Calculated properties

Within LDA, a neutral nitrogen-site vacancy in Ni3N (P6322) (24-atom supercell, Ni-rich conditions) (remark: doubtful: it includes the strain energy of another functional's geometry) is found to have an E_form of 0.96 eV.
Within r²SCAN, a neutral phosphorus-on-arsenic antisite (next to 2 Al and 2 Ga) in GaAl3P2As2 (P1) (32-atom cell, chemical potentials of the pure elements) (remark: doubtful: it includes the strain energy of another functional's geometry) is found to have an E_form of -0.17 eV.
A neutral Ge vacancy (site 1 of 3) in SiGe3 (P-6m2) (32-atom cell, Si-rich) was studied in optB88-vdW (remark: doubtful: it includes the strain energy of another functional's geometry), where its E_form equals 1.55 eV.
A neutral aluminum-on-iridium antisite in Ru2IrCuAl4 (Pmmm) (32-atom cell, chemical potentials of the pure elements) was studied in GGA-PBE, where its E_form equals 1.96 eV.
Within MACE-MPA-0 (machine-learned potential), a neutral Si vacancy (site 2 of 2) in CSi5N8 (I-4) (56-atom cell, from the pure elements) is found to have an E_form of 8.45 eV.
Within MACE-MPA-0+D3(BJ) (machine-learned potential), a neutral sulfur-on-molybdenum antisite (next to 6 S) in W2Mo2S7Se (Pm) (24-atom cell, chemical potentials of the pure elements) is found to have an E_form of 4.97 eV.
Within LDA, a neutral molybdenum-site vacancy (site 2 of 2) in TiMoN2 (P3m1) (32-atom cell, chemical potentials of the pure elements) (remark: doubtful: it includes the strain energy of another functional's geometry) is found to have an E_form of 1.93 eV.
Within MACE-MPA-0 (machine-learned potential), the neutral tin self-interstitial in Si2GeSn (R3m) (52-atom cell, chemical potentials of the pure elements) is found to have an E_form of 2.84 eV.
Within GGA-PBEsol, a neutral Li interstitial in 2H-SiC (P63mc) (36-atom cell, C-rich) is found to have an E_form of 2.87 eV.
A neutral Zn-on-Hg antisite in HgZnTe2 (P63mc) (32-atom cell, from the pure elements) was studied in optB88-vdW (remark: doubtful: it includes the strain energy of another functional's geometry), where its E_form equals -1.06 eV.
Within LDA, a neutral sulfur-on-selenium antisite in Mo2S3Se (P3m1) (24-atom cell, chemical potentials of the pure elements) (remark: doubtful: it includes the strain energy of another functional's geometry) is found to have an E_form of -0.58 eV.
A neutral silicon-site vacancy in GeSi2N4 (I-42d) (28-atom cell, chemical potentials of the pure elements) was studied in GGA-PBE, where its E_form equals 10.21 eV.
Within GGA-PBEsol, a neutral Li vacancy (next to 4 Ga and 4 Li) in Li2RhGa (F-43m) (32-atom cell, from the pure elements) is found to have an E_form of 1.15 eV.
Within PBE+D3(BJ), a neutral sulfur-on-platinum antisite (next to 2 S and 4 Se) in TiPt3SSe7 (Pm) (24-atom cell, chemical potentials of the pure elements) is found to have an E_form of 1.81 eV.
A neutral niobium-on-lanthanum antisite in Ba2LaNbO6 (C2/m) (40-atom cell, chemical potentials of the pure elements) was studied in MACE-MPA-0 (machine-learned potential), where its E_form equals 2.55 eV.
A neutral zinc-site vacancy in ZnS (P42/mnm) (32-atom supercell, S-rich conditions) was studied in GGA-PBEsol, where its E_form equals 2.51 eV.
A neutral tellurium-site vacancy in ReSTe (I-4m2) (24-atom cell, chemical potentials of the pure elements) was studied in PET-OMat-S+D3(BJ) (machine-learned potential), where its E_form equals 3.31 eV.
Within GGA-PBEsol, a neutral Hf vacancy in a sheet of HfZrSnSe6 (36-atom cell, from the pure elements) is found to have an E_form of 7.24 eV.
Within LDA, a neutral phosphorus-site vacancy (next to 1 Al and 3 B) in InAlB2P4 (R3m) (32-atom cell, chemical potentials of the pure elements) (remark: doubtful: it includes the strain energy of another functional's geometry) is found to have an E_form of 3.26 eV.
A neutral zinc-site vacancy (site 2 of 2) in MgZn2O3 (P21) (24-atom cell, chemical potentials of the pure elements) was studied in PBEsol+D3 (remark: doubtful: it includes the strain energy of another functional's geometry), where its E_form equals 5.92 eV.
Within GGA-PBEsol, a neutral zinc-site vacancy (site 1 of 6) in Zn6S5Se (P3m1) (36-atom cell, chemical potentials of the pure elements) is found to have an E_form of 4.07 eV.
A neutral sulfur-site vacancy (next to 6 Mg) in Mg3ZnS4 (Pm-3m) (32-atom cell, chemical potentials of the pure elements) was studied in GGA-PBE, where its E_form equals 3.61 eV.
Within r²SCAN, a neutral Se vacancy in MgHgSeTe (R3m) (28-atom cell, from the pure elements) (remark: doubtful: it includes the strain energy of another functional's geometry) is found to have an E_form of 2.44 eV.
A neutral cobalt-on-nickel antisite (site 2 of 2) in CoNi3Si8 (Pmmm) (24-atom cell, chemical potentials of the pure elements) was studied in GGA-PBEsol, where its E_form equals -0.62 eV.